| Compound | Space group | Theory | Remark | Result |
|---|---|---|---|---|
| AuCu$_{15}$Rh$_4$ | P4/mmm, #123 | DFT (r2SCAN) | - | L* (CIELAB colour) 83; CIE a* 1; b* 3; colour coordinate C* (CIELAB) 4 |
| Nb4AuB2S | P-6m2 | DFT (r2SCAN) | - | V/N 14.9 Å³ per atom |
| RhLi$_3$F$_6$ | R$\bar{3}$, #148 | DFT (r2SCAN) | - | electron mass m* in the basal (ab) plane 9.0 m0; electron effective mass along c 16 m0 |
| AlMn$_3$Hf$_2$ | P6$_3$/mmc, #194 | DFT (r2SCAN) | - | resistivity–mean free path product along the worst axis 28.3 ×10⁻¹⁶ Ω m² |
| Bi$_2$HoLi$_3$S$_6$ | C2/m, #12 | r2SCAN shifted to the HSE06 gap | 4f levels left out | direct-transition absorption onset at α = 1 × 10⁴ cm⁻¹ 3.15 eV; calculated absorption onset relative to the band gap 0.56 eV; direct-transition absorption onset at α = 10 × 10⁴ cm⁻¹ 3.32 eV; direct absorption coefficient at 589 nm 0.00 per μm; ideal solar cell efficiency for a 0.5 μm thick absorber with direct absorption only 2.9 % |
| Ga$_4$Ir$_2$Ca$_3$ | C2/m, #12 | DFT (r2SCAN) | - | formation energy from the elements -0.64 eV atom⁻¹ |
| double perovskite MoMnBa$_2$O$_6$ | - | hybrid DFT (HSE06) | - | calculated band gap 2.38 eV |
| huttonite (ThSiO$_4$) | - | DFT (r2SCAN) | - | elastic constant C$_{11}$ 325 GPa; elastic constant C$_{12}$ 97.4 GPa; elastic constant C$_{13}$ 99.4 GPa; elastic constant C$_{22}$ 288 GPa; elastic constant C$_{23}$ 113 GPa; elastic constant C$_{33}$ 257 GPa |
| AlSrP | Pnma, #62 | DFT (r2SCAN) | - | R(450 nm) 39 %; R(550 nm) 37 %; R(633 nm) 37 %; R(650 nm) 36 % |
| PuNiBaO$_6$ | P2$_1$/c, #14 | r2SCAN+U shifted to the HSE06 gap | - | calculated absorption onset relative to the band gap 0.12 eV; direct-transition absorption onset at α = 10 × 10⁴ cm⁻¹ 3.02 eV; direct absorption coefficient at 589 nm 0.00 per μm; ideal solar cell efficiency for a 0.5 μm thick absorber with direct absorption only 15.7 % |
| LaTaO4 | P2/c | r2SCAN shifted to the HSE06 gap | - | direct-transition absorption onset at α = 1 × 10⁴ cm⁻¹ 5.85 eV; calculated absorption onset relative to the band gap 0.30 eV; direct-transition absorption onset at α = 10 × 10⁴ cm⁻¹ 6.09 eV; direct absorption coefficient at 589 nm 0.00 per μm; ideal solar cell efficiency for a 0.5 μm thick absorber with direct absorption only 0.0 % |
| IrPuLi | P4/nmm, #129 | DFT (r2SCAN) | - | closest Li–Li contact distance 2.75 Å; Pu–Ir nearest-neighbor distance 2.80 Å |